We ran SevenNet-0 (machine-learned potential) on a (11-20)-oriented InGa4N2As3 surface (R3m) (film 7.4 angstroms in thickness) and found that its surface energy is -0.05 J/m2.
When tantalum niobium carbide (TaNb3C2) (Pmn21) is calculated with r²SCAN+SOC, the density of states within about 0.4 eV of the Fermi level is 0.314 states/eV per atom.
When a (100) slab of Ca-Cu-Al compound CaCuAl (≈14-Å-thick layer with the outermost Cu substituted by Zn, indices in the ordered crystal's lattice basis) is calculated with r2SCAN meta-GGA, the work function is 4.04 eV.
When the (001) surface plane of Zr-Rh-Au compound Zr2RhAu6 (C2/m) (film 6.2 angstroms in thickness) is calculated with r2SCAN meta-GGA, the mean distance to the nearest neighbour is 2.814 Å, the distance between the film's outermost nuclei is 4.481 Å and the shortest distance between two atoms is 2.697 Å.
When the Ti-Rh-Au compound TiRh3Au5 (Imm2) is calculated with r2SCAN meta-GGA, the mean distance from Au to its 12 nearest neighbours is 2.845 Å.
We ran DFT-LDA on the (010) surface plane of Ag-Cu compound AgCu5 (Cmmm) (film 10.9 angstroms in thickness) (remark: doubtful: it includes the strain energy of another functional's geometry) and found that its surface energy is 2.35 J/m2.
We ran GGA-PBEsol on the (010) surface plane of beryllium cadmium selenide (Be2CdSe3) (Fdd2) (film 11.6 angstroms in thickness) and found that its electron affinity is 3.34 eV.
We ran r²SCAN+D3(BJ)+SOC on the V_Zn^0 defect (next to 4 Rh and 8 Zn) in Rh-Cu-Zn compound RhCu2Zn5 (C2/m) (vs. pure elements, 32 atoms/cell) (remark: doubtful: it includes the strain energy of another functional's geometry) and found that its defect formation energy is 1.10 eV.
When the (11-20) surface of Ga3Al2N2As3 (R3m) (5.5 Å film) is calculated with HSE03, the electron affinity is 4.39 eV.
When a (100) slab of Fe-Ni compound Fe4Ni5 (~11 Å slab cut parallel to {110} of the cubic parent structure, with Ru occupying the outermost Fe sites) is calculated with r2SCAN meta-GGA, the density of states within about 0.2 eV of the Fermi level is 0.850 states/eV per atom, the spin polarisation near the Fermi level is -65.88 % and the largest spin moment on one atom is 3.023 μB.
We ran rSCAN on Ta3Si5C8 (P3m1) and found that its density of states within about 0.4 eV of the Fermi level is 0.281 states/eV per atom.
When the Re_i^0 defect in Re2SeTe3 (P-1) (36 atoms/cell) is calculated with rVV10 (remark: doubtful: the moment doesn't fit the electron count, so bands are partly filled on this k-mesh), the calculated gap between filled and empty levels is 0.000 eV.
When a sheet of Co2AsTe2 (P63/mmc) (2 layers) is calculated with rVV10, the calculated band gap is 0.00 eV.
We ran HSE06 hybrid DFT on the (001) surface plane of La-Pd-Sn compound LaPd4Sn6 (I-42m) (film 5.0 angstroms in thickness) (remark: doubtful: it includes the strain energy of another functional's geometry) and found that its surface energy is 0.76 J/m2.
When the (110) surface of Ta3Nb2W5 (P2/m) (9.5 Å film) is calculated with r²SCAN+SOC (remark: doubtful: it includes the strain energy of another functional's geometry), the surface energy is 3.37 J/m2.
We ran MACE-MPA-0 (machine-learned potential) on Ti4MoC4 (I4/m) and found that its bulk modulus is 252 GPa.
When the Y_La^0 defect in lanthanum yttriate (P-6m2) (45 atoms/cell) is calculated with HSE06 hybrid DFT, the calculated widest gap near the Fermi level is 3.171 eV and the calculated gap between filled and empty levels is 3.171 eV.
When the C_P defect in SrGe2P2 (R-3m) (1 out of 14) is calculated with r2SCAN meta-GGA (remark: doubtful: it includes the strain energy of another functional's geometry), the substitution energy is 2.47 eV.
When a 2D slab of O3-nickel(IV) oxide (1-layer) is calculated with HSE06+D3, the mean electron mass is 0.85 m_e.
We ran OFR2 on the Ca-Rh-Pd compound Ca2RhPd (Fm-3m) and found that its density of states within about 0.4 eV of the Fermi level is 0.415 states/eV per atom.
We ran vdW-DF on the La-Y-Au-Ag compound LaYAu8Ag4 (P4/mmm) (remark: doubtful: it includes the strain energy of another functional's geometry) and found that its energy of mixing from LaAu4Ag2 and YAu4Ag2 in the I4/mmm structure is 1.237 meV/atom.
When In2PAs (Pmn21) is calculated with optB86b-vdW (remark: doubtful: it includes the strain energy of another functional's geometry), the energy of formation is -0.18 eV/atom.
We ran PBE0-1/3+SOC on Cd8Se5Te3 (Pm) and found that its calculated widest gap near the Fermi level is 2.120 eV and its calculated gap between filled and empty levels is 2.120 eV.
When Ge substituting for Sn in PbSnS2 (R3m) (1 in 7) is calculated with rVV10, the substitution energy is 0.42 eV.
When the Ru-Ir compound RuIr3 (R-3m) is calculated with GGA-PBEsol, the volume is 13.9 Å³/atom.
When the (11-20) surface plane of strontium gold phosphide (SrAuP) (P-6m2) (film 8.6 angstroms in thickness) is calculated with DFT-LDA, the electron affinity is 2.95 eV.
When the Sb_Te defect in Ag5PO4Te (P4/nmm) (1 out of 4) is calculated with MS0 (remark: doubtful: it includes the strain energy of another functional's geometry), the substitution energy is 0.44 eV.
When a 2D slab of zirconium(IV) sulfide (R-3m) (N = 2 layers) is calculated with r²SCAN+D3(BJ), the hole mass (harmonic mean over directions) is 0.286 m_e.
We ran PET-MAD-S 1.6 (machine-learned potential) on the (010) surface plane of indium gallium aluminum antimonide (InGa4AlSb6) (Cm) (film 13.1 angstroms in thickness) and found that its surface energy is 0.48 J/m2.
When the Zn_Mn defect (4-fold site) in manganese nickel sulfide (Mn5NiS8) (I-4m2) (1 out of 10) is calculated with GGA-PBEsol (remark: doubtful: the average over energy may be far from the value at the Fermi level itself, and can even change the other way), the spin polarisation near the Fermi level is -44.09 %.
We ran BEEF-vdW on a (110)-oriented Sc4TiO4Se4 surface (C2/m) (film 10.1 angstroms in thickness) (remark: doubtful: it includes the strain energy of another functional's geometry) and found that its surface energy is 0.59 J/m2.
We ran HSE06 hybrid DFT on the Ba_Y defect in yttrium silver selenide (YAgSe2) (P-421m) (dopant: Ba, 25%) and found that its calculated widest gap near the Fermi level is 1.802 eV and its calculated gap between filled and empty levels is 0.000 eV.